Compound; Space group; Case; Functional; Remark; Ionization energy [eV]; measured
NH4SnSO4F; P2_1/c, #14; (001) surface, top layer HO (out of HO2), then O, NS (out of NHS), H (out of NHS), O, 2 H, F, O (out of HO2), Sn, Sn, HO2, F, O, 2 H, O, NHS, NHS, O, 2 H, O, F, HO2 and Sn, from the bulk band edges; r2SCAN+rVV10; -; 7.3; -
phosphorus heptabromide; Pnma, #62; (110) surface, top layer half a layer of Br, then half a layer of Br, Br, Br, half a layer of Br, half a layer of Br and P, from the bulk band edges; hybrid DFT (HSE06); -; 6.9; -
VO3; C2/m, #12; (001) surface, top layer 2 O, then 2 V, from the bulk band edges; hybrid DFT (HSE06); -; 8.7; -
SnGa2O4; Ama2, #40; (100) surface, top layer half a layer of SnO, then O, from the bulk band edges; hybrid DFT (HSE06); -; 7.2; -
rubidium diuranate; P2_1/c, #14; (100) surface, top layer Rb, then O, from the bulk band edges; hybrid DFT (HSE06); -; 4.0; -
stranskiite (CuZn2As2O8); -; (001) surface, top layer O, then O and Zn, from the bulk band edges; DFT (r2SCAN); -; 7.8; -
Rb2TeSe2; Cmc2_1, #36; (110) surface, top layer Rb, then Se and Te, from the bulk band edges; hybrid DFT (HSE06); -; 4.4; -
ZnHgS2; Pmc2_1, #26; (100) surface, top layer ZnS, then HgS, from the bulk band edges; hybrid DFT (HSE06); -; 6.4; -
AgBSe2; I-42d, #122; (110) surface, top layer Se, then AgB, from the bulk band edges; hybrid DFT (HSE06); -; 5.7; -
Nd3Au3Bi4; I-43d; (110) surface, ending in NdAu over Bi, from the bulk band edges; hybrid DFT (HSE06); 4f levels left out; 4.3; -
chalcopyrite silver gallium selenide; I-42d, #122; (101) surface, top layer Ag, then Se, from the bulk band edges; hybrid DFT (HSE06); -; 5.8; -
Zr2PdAgF11; C2/m, #12; (11-1) surface, top layer F, then AgF and F, from the bulk band edges; hybrid DFT (HSE06); -; 7.2; -
Hf2NiRuSb2; I-42d; (001) surface, ending in NiRu over Hf2Sb2, from the bulk band edges; hybrid DFT (HSE06); -; 4.2; -
CuDyEuS3; Pnma, #62; (001) surface, top layer half a layer of Eu, then S, from the bulk band edges; hybrid DFT (HSE06); 4f levels left out; 3.4; -
SnCuF6; P-1, #2; (010) surface, top layer F, then 2 F, from the bulk band edges; hybrid DFT (HSE06); -; 10.5; -
BeCa2Si2O7; P-42_1m, #113; (110) surface, top layer Ca, then 2 O, from the bulk band edges; DFT (r2SCAN); -; 6.1; -
Al12CaSi4O27; P-3, #147; (10-10) surface, top layer O, then AlO, O and O, from the bulk band edges; hybrid DFT (HSE06); -; 9.0; -
yellow thallium iodide; -; (001) surface, top layer half a layer of TlI, then TlI, from the bulk band edges; r2SCAN+rVV10; -; 5.7; TlI (Cmcm): ionisation energy = 5.6 eV (photoelectric emission)
AlInAg2Se4; I-4, #82; (110) surface, top layer AgAlSe2, then Se, from the bulk band edges; r2SCAN+rVV10; -; 5.9; -
Zn4SeS3; P-43m, #215; (110) surface, top layer Zn2S2, then Zn2SeS, from the bulk band edges; DFT (r2SCAN); -; 6.2; -
Cd2GeAs4; Pnma, #62; (001) surface, top layer 2 As, then 2 Cd, from the bulk band edges; DFT (r2SCAN); -; 4.7; -
C12H8Ca2O6; P2_1/c, #14; (011) surface, top layer O (out of HO), then H, H (out of HO) and O, from the bulk band edges; r2SCAN+rVV10; -; 5.7; -
NaPb2IO6; P21/c; (001) surface, ending in Pb over O, from the bulk band edges; DFT (r2SCAN); -; 5.8; -
TiGa2O5; Cmcm, #63; (001) surface, top layer Ga, then O, from the bulk band edges; hybrid DFT (HSE06); -; 7.5; -
Cd2Mg2TeSe3; C2, #5; (001) surface, top layer half a layer of Se, then Cd, from the bulk band edges; r2SCAN+rVV10; -; 6.7; -
half-Heusler YPdBi; F-43m; (111) surface, ending in Bi over Pd, from the bulk band edges; DFT (r2SCAN); -; 4.7; -
double perovskite OsFeCa2O6; -; (10-1) surface, top layer half a layer of O, then half a layer of O, O, Ca2FeOs, O, 2 O, 2 O and O, from the bulk band edges; r2SCAN+U; -; 5.0; -
Zn4P6N12Se; I-43m, #217; (100) surface, top layer 4 N, then 2 Zn, from the bulk band edges; DFT (r2SCAN); -; 7.2; -
hexagonal holmium hydroxide; -; (10-10) surface, top layer O, then 2 H, from the bulk band edges; hybrid DFT (HSE06); 4f levels left out; 6.6; -
Sn2Se3S; P-1, #2; (100) surface, top layer 3 Se, then S, from the bulk band edges; r2SCAN+rVV10; -; 6.4; -
Ge4Se3S; P-1, #2; (1-12) surface, top layer SeS, then 2 Se and 4 Ge, from the bulk band edges; r2SCAN+rVV10; -; 5.3; -
CaSeO4; Cmce; (110) surface, ending in O over O and CaSe, from the bulk band edges; DFT (r2SCAN); -; 8.3; -